Calculated properties

We ran DFT-PBEsol on Fe5CoSi2 (P-4m2) and found that its density of states within about 0.4 eV of the Fermi level is 0.719 states/eV per atom, its spin polarisation near the Fermi level is 20.68 % and its largest spin moment on one atom is 2.572 μB.

We ran DFT-HSE06 on Ti2WP2 (P4/mbm) and found that its density of states within about 0.4 eV of the Fermi level is 0.415 states/eV per atom, its shear modulus (Hill average) is 119.2 GPa, its Young's modulus (Hill average) is 298.8 GPa, its elastic constant C11 is 360.8 GPa, its elastic constant C12 is 108.8 GPa and its elastic constant C13 is 141.2 GPa.

We ran DFT-HSE06 on the Nb_{Ti} defect (site 1 of 2) in Ti3Rh (Cmcm) (1-in-24 replacement) and found that its density of states within about 0.4 eV of the Fermi level is 0.565 states/eV per atom.

We ran r2SCAN+rVV10+SOC on fluorite-type PtSn2 (Fm-3m) and found that its density of states within about 0.4 eV of the Fermi level is 0.323 states/eV per atom.

We ran DFT-HSE06 on Sr7CaSb2As2 (C2) (intermediate pair configuration) and found that its density of states within about 0.4 eV of the Fermi level is 0.414 states/eV per atom.

When the V_{La}^{×} defect (next to 3 P and 3 Te) in La8P3NTe4 (R-3m) (32 atoms per supercell) is calculated with DFT-r2SCAN, the density of states within about 0.4 eV of the Fermi level is 0.348 states/eV per atom.

When a 2D sheet of NbSn2S6 is calculated with DFT-HSE06, the density of states within about 0.4 eV of the Fermi level is 0.202 states/eV per atom.

We ran DFT-PBEsol on SmNi3Ge3 (I4/mmm) and found that its density of states within about 0.4 eV of the Fermi level is 1.499 states/eV per atom, its spin polarisation near the Fermi level is 66.36 % and its largest spin moment on one atom is 5.324 μB.

When Mn3Cu4Ge2 (P-62m) is calculated with DFT-r2SCAN, the density of states within about 0.4 eV of the Fermi level is 0.336 states/eV per atom, the spin polarisation near the Fermi level is -16.24 % and the largest spin moment on one atom is 3.717 μB.

We ran DFT-r2SCAN on CaAg2 (C2/c) and found that its density of states within about 0.4 eV of the Fermi level is 0.377 states/eV per atom.

When the V_{Te}^{×} defect (6-fold site) in GeBiTe3 (P-1) (30 atoms per supercell) is calculated with DFT (LDA), the density of states within about 0.4 eV of the Fermi level is 0.493 states/eV per atom.

We ran DFT-HSE06 on Hf4InSn (P4/mcc) and found that its density of states within about 0.4 eV of the Fermi level is 0.536 states/eV per atom.